crystal	space group	functional	remark	top optical phonon [cm-1]
AgBiF4	P4/mmm, No. 123	PBEsol	without LO-TO splitting	362